Crystal  Symmetry  Case  Method  Remark  Formation energy relative to that of Ga's most stable site (extreme Co-rich limit, where a native defect costs no energy) [eV]  Formation energy relative to that of Ga's most stable site (extreme Si-rich limit, where a native defect costs no energy) [eV]  Formation energy relative to that of Ga's most stable site (chemical potentials midway between their two extremes) [eV]
CoSi2  Fm-3m  interstitial Ga  r2SCAN  not checked against measurements  2.09  2.00  1.86